compound & symmetry & case & experiment & theory & remark & result \\
\hline
LaBiGa$_2$O$_6$ & P4/mmm & at 12 GPa & - & PBE & doubtful & conduction-band effective mass 0.43 mₑ \\
dysprosium aluminate (DyAlO$_3$) & R-3c & - & - & HSE06 & - & magnetization M 1.0 μ_B/atom \\
TiCoSi & Pnma & - & - & PBEsol & - & density of states within about 0.4 eV of the Fermi energy 0.737 states/eV per atom \\
Al$_2$NI & P-6m2 & on the lattice of Ga2NI & - & LDA & - & density of states within about 0.2 eV of the Fermi energy 0.166 states/eV per atom \\
Sb$_2$PCl & P3m1 & at 3 GPa & - & PET-OMat-S (machine-learned potential) & - & mean atomic volume 25 Å³/atom \\
δ2-molybdenum mononitride & - & - & - & PBEsol & - & density of states within about 0.2 eV of the Fermi energy 0.464 states/eV per atom; avg. Fermi velocity v$_F$ 6.987 10⁵ m/s \\
ordered AlAs$_{0.5}$Sb$_{0.5}$ & Pmm2 & - & - & LAK & doubtful: it includes the strain energy of another functional's geometry & enthalpy of formation -0.4 eV per atom \\
arsenic(III) sulfide (As$_2$S$_3$) & C2/m & - & - & PBE+D3(BJ) & without LO-TO splitting & highest optical phonon frequency at Γ 338 1/cm \\
Zn$_2$GaSi & Fm-3m & at 12 GPa & - & PBE & - & mean atomic volume 15 Å³/atom \\
Mn$_3$SnN & R-3m & - & Mn3SnN (perovskite, Pm-3m): saturation moment per atom = 0.396 μB (ferromagnetic, per Mn atom) & LAK & - & magnetization M 0.0 μ_B/atom \\
alpha-cobalt(II) sulfate & - & at 4.5 GPa & - & HSE06 & - & magnetization M 0.5 μ_B/atom \\
NbW$_2$Mo$_3$ & C2/m & -1.6% biaxial strain in the (010) plane & - & PET-MAD-S 1.6 (machine-learned potential) & - & elastic strain energy 8.839 meV atom⁻¹; average in-plane stress (tensile positive) -5.627 GPa \\
ThCr2Si2-type LaCo2P2 & I4/mmm & spins ferromagnetic & LaCo2P2 (tetragonal, I4/mmm): saturation moment per atom = 0.156 μB (magnetic measurement) & PBE & - & magnetization M 0.2 μ_B/atom \\
TaRu$_2$Co & P4/mmm & - & - & PBE & - & Debye temperature derived from elastic moduli 424.1 K \\
In$_4$O$_4$SeS & P-6m2 & -1% biaxial strain in the (0001) plane & - & r2SCAN & - & cell length a 3.633 Å; lattice parameter c 13.30 Å; volumetric mass density 6.929 g/cm3; mean distance to the closest neighbouring atom 2.305 Å; minimum distance from In to its nearest neighbors 2.176 Å; largest In–ligand distance in the first coordination shell 2.302 Å \\
ordered Ga$_{0.2}$Al$_{0.8}$P & Imm2 & +1% uniaxial strain along [010], other dimensions held & - & LDA & doubtful & conduction-band effective mass 0.33 mₑ \\
RuNi3GeSi3 & Pm & - & - & LDA & - & calculated bandgap 0.0 eV \\
sodium ferrite (NaFeO$_2$) & C2/m & - & NaFeO2 (phase not stated): density = 4.05 g/cm³ & PBEsol & - & volumetric mass density 4.427 g/cm3; mean distance to the closest neighbouring atom 2.090 Å; cell length a 5.329 Å; unit-cell parameter b 2.951 Å; lattice parameter c 5.587 Å; angle β between the conventional lattice vectors a and c 108.9 ° \\
Ir$_5$Co$_3$Al$_8$ & Pmmm & - & - & SevenNet-l3i5 (machine-learned potential) & - & enthalpy of formation -0.8 eV per atom \\
ordered Hf$_{0.25}$Zr$_{0.25}$Ti$_{0.5}$O$_2$ & Pm & - & - & r2SCAN & doubtful & hole conductivity effective mass (directional harmonic mean) 1.862 mₑ \\
ZnFeO$_2$ & P4/mmm & - & - & PET-OMat-S (machine-learned potential) & - & mean atomic volume 11 Å³/atom \\
ZrGe$_4$SiN$_8$ & R3m & - & - & PBEsol & - & conduction-band effective mass 0.23 mₑ \\
GeSc2Se4 & - & sheet & - & LDA & doubtful & work function 5.4 eV \\
HfWO$_5$ & I4mm & - & - & r2SCAN & - & calculated minimum direct energy gap 1.994 eV \\